Simulation summary

CsInO2 (P63/mmc) by r²SCAN+D4 (remark: doubtful: it includes the strain energy of another functional's geometry) => enthalpy of formation -1.70 eV per atom